Computed values

[DFT (r2SCAN)] initially bare Ge(100), with buckled dimers (p(2×2)), then modified (added O: 18.8 per nm²), recoil ejection of GeO from the surface, kick along the outward normal to the group GeO as a whole with ligands that it shared with its neighbours, which has 3 Ge-O and 1 O-Ge bonds to the surface and whose Ge lies 1.11 Å below the highest atom, 1.28 nm² cell at 0 K (remark: Bader's method divides the host's own bonds unreliably): Bader charge of the kicked Ge (before the kick) = 2.32 e, mean Bader charge of the Ge bonded to it (before the kick) = 1.31 e